crystal & symmetry & system & theory & remark & result \\
\hline
Mg4Rh4PbSi3 & I4mm & - & PET-MAD-S 1.6 (machine-learned potential) & without LO-TO splitting & ω_max(Γ) 354 cm-1 \\
Al₂GaScN₄ & P3m1 & uniaxial strain ∥ [0001]: -0.5% & HSE06+BSE & - & lowest direct exciton binding energy 0.356 eV; energy of the lowest optically active exciton 3.982 eV; refractive index n at 589 nm with electron-hole interaction 2.414 \\
Li3TaO4 & C2/m & -2% biaxial strain in the (001) plane & r2SCAN & - & first-shell O bond distance (max.) 2.284 Å; perpendicular strain ε⊥ along the (001) normal 0.978 % \\
SrRu2O6 & P-31m & - & LDA & - & formation energy -1.76 eV per atom \\